Within HISS, Mo₂Ti₃ (R-3m) is found to have a bulk modulus K of 179 GPa.

BCl₂F (Cmcm) (at 6 GPa) was studied in HSE06+D3, where its atomic volume equals 17 Å³/atom.

Within optB88-vdW, F₂O₆ScSe₂Y (Pm) is found to have a calculated minimum direct energy gap of 3.844 eV.

Within HSE, Ga₃IrRh₂ (P4/mmm) is found to have a formation energy of -0.8 eV atom⁻¹.

Within r²SCAN, SrTaIr (P4/nmm) is found to have a room-temperature resistivity of 19 uOhm cm.

Within r2SCAN+rVV10, monocalcium gallate (Fd-3m) is found to have a formation energy of -2.4 eV atom⁻¹.

CeCoIrO₆ (P312) was studied in HSE, where its largest single-site spin moment (m_max) equals 0.877 μ_B.

Within HSE, HfZrLiAg (P4mm) (remark: doubtful: it includes the strain energy of another functional's geometry) is found to have a formation energy of 0.0 eV atom⁻¹.

Within PBEsol on HSE06 bands with spin–orbit coupling, Ga₃InN₄ (Pmm2) (at 8 GPa) (remark: doubtful) is found to have a hole mobility μ_h at 300 K (averaged over directions) of 75.51 cm²/Vs.

Within GGA-PBEsol, HfTiNbGe (P4mm) is found to have a calculated energy band gap of 0.0 eV.

CdSe₃TeZn₃ (Cm) (+1.5% uniaxial strain along [001]) was studied in r²SCAN, where its atomic volume equals 26 Å³/atom.

Within r2SCANh, Si₂Sn (Imm2) is found to have a calculated energy band gap of 0.9 eV.

Within GGA-PBEsol, GaNiTa (F-43m) is found to have a G_Hill of 97.76 GPa, a VRH-averaged elastic modulus E of 249.1 GPa, a second-order elastic constant C11 of 304.1 GPa, a second-order elastic constant C12 of 123.3 GPa and a second-order elastic constant C44 of 103.0 GPa.

InIr₃ (Pm-3m) (on the lattice of Pt3In) was studied in GGA-PBEsol (remark: doubtful), where its Fermi velocity averaged over the Fermi surface equals 3.107 10⁵ m/s.

Sc3MoRu4 (P4/mmm) was studied in HSE, where its second-order elastic constant C33 equals 317.1 GPa, its second-order elastic constant C44 equals 81.56 GPa, its Poisson's ratio (Voigt–Reuss–Hill average) equals 0.283, its longitudinal wave velocity of the polycrystalline aggregate equals 5.944 km s⁻¹, its v_t (polycrystal) equals 3.268 km s⁻¹ and its Θ_D (elastic) equals 432.5 K.

Within r²SCAN, AuFeO₆Sr₂ (R-3) (remark: not the ground state; doubtful) is found to have a formation energy of -1.8 eV atom⁻¹.